| crystal | symmetry | method | compression modulus [GPa] |
|---|---|---|---|
| CaNb$_2$Ru$_3$ intermetallic | P4/mmm | PBEsol | 146 |